First-principles data

Crystal; Space group; System; Method; Remark; Result
HF2⁻-mediated In–P bond scission in the InP model cluster In(OH)2(H2O)-PH2 in water; -; with 3 extra explicit water molecules and 1 M etchant, route where the new group first attaches to the metal; LC-ωPBE-D3(BJ)/SMD//B3LYP-D4; "this method missed its lab check; the change with temperature is unreliable; the metal has fewer neighbors than in many solids, so may react far more easily than its film; the metal may hold too few waters; ωB97M-V's barriers on metals are below measured ones"; log10 k (Eyring, per bond, k in s⁻¹, 80 °C, 1 M etchant) 3.6
gas-phase reaction Rh(dmap)3 → Rh(dmap)2 + dmap; -; dmap: 1-dimethylamino-2-propoxo; a collision-limit estimate on ωB97M(2)//PBE0-D3(BJ); not checked against measurements; "upper-limit estimate of log10(k∞ / s⁻¹) at T = 200 °C -1.3; upper-limit estimate of log10(k∞ / s⁻¹) at T = 300 °C 2.9; upper-limit estimate of log10(k∞ / s⁻¹) at T = 400 °C 5.8"
clean AlN(0001) slab with Al adatoms in 2×2 periodicity; -; "reaction SiH4(g) → SiH3* + H* (dissociative adsorption; SiH3 goes to the Al adatom and H to the Al rest atom) at an adatom and the nearest rest atom (bare Al and bare Al), 1.00 nm² surface cell"; HSE06-D3(BJ)//r²SCAN+rVV10; "not checked against measurements; other bonds change too; the product isn't quite the equation's"; E_rxn of the product vs. separated reactants -1.78 eV
gaseous IrF4; -; name: iridium tetrafluoride; ωB97X-D3(BJ); -; "stockholder (Hirshfeld) charge on Ir 0.69 e; Hirshfeld partial charge on each fluorine atom -0.17 e; spin population (Hirshfeld) of the iridium atom 2.13; Hirshfeld spin on each F 0.22"
clean (111) surface of copper; -; "C atom (bonded to H and 2 N; C-N 1.32 to 1.34 Å) of intact adsorbed 1,2,4-triazole, surface coverage 1.14 nm⁻²"; RPBE ΔSCF on r²SCAN+rVV10 geometries; "not checked against measurements; a charge-transfer final state, so the main line may lie higher"; core-level C 1s binding-energy shift (relative to C bonded to H and 2 N in gaseous triazole, 1.32 and 1.34 Å from its heavy neighbours, after adding the adsorbate-free surface's work function) -1.55 eV
Si2N2O; Cmc21; N on O's site, in its lowest form at each charge; HSE06; "the supercell may bias an open shell's anisotropy; not checked against measurements"; "(0/-1) charge transition level above the VBM at -1.5% hydrostatic volume change 2.118 eV; (0/-1) charge transition level above the VBM at +1.5% hydrostatic volume change 2.086 eV; (0/-1) charge transition level above the VBM at -2% biaxial strain in the (001) plane 2.198 eV; (0/-1) charge transition level above the VBM at +2% biaxial strain in the (001) plane 2.046 eV; ε(0/-1) − E_VBM under [100] uniaxial stress at -1% strain 2.160 eV; ε(0/-1) − E_VBM under [100] uniaxial stress at +1% strain 2.038 eV"
gaseous Hf(OMe)4(OH2)⁻; -; doublet, anion of: aquatetramethoxohafnium; ωB97X-D3(BJ); "more diffuse functions might bind the anion more; the ion is at best metastable"; "highest Hirshfeld spin population on any one OMe ligand 0.19; Hirshfeld spin population on the aqua ligand 0.44"
amorphous In-Ga-Zn oxide (In:Ga:Zn = 2:1:1); -; "In atom (neighbours O at 2.11, 2.16, 2.21, 2.24, 2.27 and 2.30 Å; nearest metal Zn at 3.17 Å; 4.74 Å from the defect) at an O vacancy holding one H (charge 0; as H on metal; the missing O was bonded to 3 In and 1 Zn; nearest metals In at 1.8 Å, Zn at 2.1 Å, In at 2.2 Å, In at 2.4 Å and Ga at 3.3 Å)"; HSE06 on r²SCAN geometries; "not checked against measurements; a learned potential made the glass; it may ionize in a larger cell; this method's Ga and In couplings were 30 to 70% too small in two measured radicals; the isotropic part lacks core polarization; this form is never the stable one in HSE06"; "A_iso(¹¹⁵In) 42.3 MHz; smallest-magnitude eigenvalue of the In-115 hyperfine matrix 41.4 MHz; principal value of A(¹¹⁵In) with the second-largest magnitude 42.6 MHz; ¹¹⁵In hyperfine coupling tensor principal component (largest in magnitude) 42.9 MHz"